Simulation summary

| compound | case | functional | remark | result |
|---|---|---|---|---|
| an O vacancy with added N near the interface of amorphous SiO2 on amorphous InGaZnO4 (model 2) | 5.7 Å into the amorphous SiO2 from interface 1 | TASK | one site in one model; the same calculation in HSE06 missed its lab check | transition level above valence band of amorphous InGaZnO4 (0/-1) 1.66 eV |
| O vacancy with 2 neighboring O replaced by 2 N, near the a-Al₂O₃/a-InGaZnO₄ interface | a-Al₂O₃ side of interface 2, d = 0.4 Å | HSE06 | one site in one model; a nearby site is lower; a lower state of another sort isn't counted; includes a wider rearrangement of the stack; an unsure charge correction; this method missed its lab check | transition level above valence band of amorphous InGaZnO4 (+4/+3) 1.91 eV |